| crystal | space group | functional | RPBE adsorption energy of S [eV] |
|---|---|---|---|
| Pd2Pt3Ga(0001) surface | P63/mcm | RPBE | -1.16 |
| Ag10CdSb(0 0 1) surface | C2/m | RPBE | 0.37 |
| HfAs2(2 1 0) surface | Pnma | RPBE | -0.87 |